Simulation summary

r²SCAN predicts that rhombohedral AlLu3O6 (R3, #146) has an electronic dielectric permittivity εel (r2SCAN meta-GGA) of 3.90.
r²SCAN gives triclinic AlHLiO5P (P-1, #2) an electronic dielectric permittivity εel (r2SCAN meta-GGA) of 2.64.
r²SCAN gives monoclinic BH4Li (Cc, #9) an electronic dielectric permittivity εel (r2SCAN meta-GGA) of 2.49.
r²SCAN predicts that rhombohedral Cl6Rb3Y (R-3c, #167) has an electronic dielectric permittivity εel (r2SCAN meta-GGA) of 2.31.
r²SCAN predicts that trigonal BaCd2P2 (P-3m1, #164) has an electronic dielectric permittivity εel (r2SCAN meta-GGA) of 10.13.
r²SCAN predicts that LiSrScF6 (P-31c) has an electronic dielectric permittivity εel (r2SCAN meta-GGA) of 2.12.
r²SCAN predicts that LuOBr (P4/nmm) has an electronic dielectric permittivity εel (r2SCAN meta-GGA) of 4.02.
r²SCAN gives LiBe(CO3)F (R3) an electronic dielectric permittivity εel (r2SCAN meta-GGA) of 2.01.
r²SCAN gives monoclinic O4PbSe (P21/c, #14) an electronic dielectric permittivity εel (r2SCAN meta-GGA) of 3.71.
r²SCAN predicts that tetragonal BiBrO has an electronic dielectric permittivity εel (r2SCAN meta-GGA) of 6.04.
r²SCAN predicts that monoclinic O3SiZn pyroxene has an electronic dielectric permittivity εel (r2SCAN meta-GGA) of 3.05.
r²SCAN gives tetragonal O5TeTl4 (P41, #76) an electronic dielectric permittivity εel (r2SCAN meta-GGA) of 6.27.